DFT results

1. fergusonite yttrium niobate in C2/c, substitutional H impurity at the O site (HO) (4-fold site), 1 in 16: LDA (remark: doubtful: it includes the strain energy of another functional's geometry) substitution energy E<sub>sub</sub> 5.80 eV
2. Ti<sub>8</sub>Pb<sub>3</sub>SiN<sub>4</sub> in R-3m: MACE-MPA-0 (machine-learned potential) Voigt–Reuss–Hill shear modulus 66.48 GPa, Young's modulus (Voigt–Reuss–Hill average) 171.6 GPa, single-crystal elastic constant C11 249.8 GPa, single-crystal elastic constant C12 86.67 GPa, single-crystal elastic constant C13 81.13 GPa, single-crystal elastic constant C33 234.6 GPa
3. SrPtTeO<sub>6</sub>(11-20) in P312, 10.5 Å film: HSE06 calculated energy gap 2.26 eV
4. K3Ta2FeO9 in P-3m1, neutral K vacancy (site 1 of 2), 30-atom cell: r²SCAN+rVV10 net μ<sub>spin</sub> per cell 7 μ_B, maximum local spin moment 2.290 μ_B
5. Nb<sub>5</sub>Bi(100) in Cmmm, 4.6 Å film: r²SCAN work function Φ 4.27 eV
6. TaP in I41md, neutral Al interstitial, 36-atom cell, P-rich: r²SCAN+D3(BJ)-ATM+SOC (remark: doubtful: it includes the strain energy of another functional's geometry) formation energy E<sub>f</sub> 3.49 eV
7. Ni4Si in I4/m, (110) surface, 11.5 Å film: HSEsol (remark: doubtful: it includes the strain energy of another functional's geometry) surface energy σ 2.67 J m⁻²
8. MgLa<sub>14</sub>Bi in P4/mmm, neutral missing La atom (VLa) (site 1 of 5), 32-atom cell, from the pure elements: r²SCAN (remark: doubtful) formation energy E<sub>f</sub> 1.41 eV
9. In<sub>3</sub>GaP<sub>4</sub> in Pm-3m: HSE06 (remark: doubtful: the k-mesh, or the interpolation on it, may be too coarse) D(E) averaged from about 0.4 eV below to about 0.4 eV above E<sub>F</sub> 0.438 states/eV per atom
10. Ca<sub>2</sub>YZn<sub>3</sub>(110) in P4/mmm, 10.1 Å film: LDA work function Φ 3.41 eV
11. SrMnSi in P4/nmm: LDA net spin moment 0.62 μ_B/atom
12. MgBiO<sub>3</sub>(11-20) in R-3, 5.6 Å film: HSE06 surface energy σ 0.44 J m⁻²
13. Fe<sub>3</sub>Co<sub>4</sub>Ge<sub>2</sub>(0001) in P-3m1, 14.8 Å film: r²SCAN D(E) averaged from about 0.2 eV below to about 0.2 eV above E<sub>F</sub> 0.304 states/eV per atom, spin polarization P close to the Fermi level 23.30 %, maximum local spin moment 3.166 μ_B
14. ZnVO<sub>3</sub>(001) in P-1, 15.0 Å film: vdW-DF-C09 calculated energy gap 0.17 eV
15. NaC2O2 in P21/c, neutral Na vacancy, 40-atom cell, from the pure elements: PBEsol formation energy E<sub>f</sub> 3.38 eV
16. Ta4Cr7Mo in P2/m, far pair: SCAN+rVV10 D(E) averaged from about 0.4 eV below to about 0.4 eV above E<sub>F</sub> 0.979 states/eV per atom
17. CaLa2Zn in P4mm, (110) surface, 7.7 Å film: r²SCAN surface energy σ 0.68 J m⁻²
18. Mg<sub>3</sub>Y<sub>3</sub>PtCuAl in P3, neutral Al antisite on the Mg site (AlMg), 27-atom cell: TASK D(E) averaged from about 0.4 eV below to about 0.4 eV above E<sub>F</sub> 0.549 states/eV per atom
19. Ca2PdH4 in I4/mmm, neutral Cu interstitial, 35-atom cell, from the pure elements: r²SCAN formation energy E<sub>f</sub> 1.23 eV
20. MgHgS<sub>2</sub>(100) in Pna2<sub>1</sub>, 7.1 Å film: r²SCAN calculated lowest direct band-gap energy E<sub>dir</sub> 2.240 eV
21. CaPtGe(10-10) in P-62m, 12.1 Å film: HSE06 D(E) averaged from about 0.2 eV below to about 0.2 eV above E<sub>F</sub> 0.347 states/eV per atom
22. Nb6Mo5Mn in Immm, (001) surface, 6.7 Å film: HISS work function Φ 4.84 eV
23. NiAu2In in P4/mmm, Pt substituting for Au, 1 in 16: r²SCAN D(E) averaged from about 0.4 eV below to about 0.4 eV above E<sub>F</sub> 0.440 states/eV per atom
24. Pd<sub>4</sub>BiAs<sub>3</sub>(010) in Imm2, 18.0 Å film: PBEsol D(E) averaged from about 0.2 eV below to about 0.2 eV above E<sub>F</sub> 0.493 states/eV per atom